Simulation summary

## O-site N with added H close to the a-HfO2/a-In3GaZn2O8 interface, depth in a-In3GaZn2O8 = 2.6 Å, relative to interface 1
HISS results
remark: one site in one model; a metastable level in HSE06; the glass itself may hold the carrier; the passivant doesn't stay bonded at the defect; includes a wider rearrangement of the stack; the same calculation in HSE06 missed its lab check
thermodynamic transition level ε(+2/+1) relative to the valence band maximum of amorphous In3GaZn2O8: 2.99 eV